First-principles data

compound, space group, functional, remark, ΔE_mix vs. I41/amd SrCu2O2 and I41/amd CaCu2O2 [meV per atom]
SrCaCu4O4, "I-4m2, tetragonal", B3LYP, doubtful: it includes the strain energy of another functional's geometry, 5.353